Simulation summary

SevenNet-0 (machine-learned potential) predicts that tetragonal VCrBa2SO5 (I4mm, #107) (on the lattice of Ba2CrNbSO5) (remark: without LO-TO splitting) has a highest optical phonon frequency at Γ of 586 1/cm.
PBEsol predicts that trigonal ScCsS2O8 (P-3m1, #164) (remark: doubtful) has a hole effective mass (harmonic mean over directions) of 3.052 m₀.
OFR2 predicts that tetragonal InAu (P4/nmm, #129) has a density of states within about 0.4 eV of the Fermi energy of 0.298 states/eV per atom.
HSE06 gives rhombohedral HgMg4Te5 (R3m, #160) a formation energy of -0.89 eV/atom.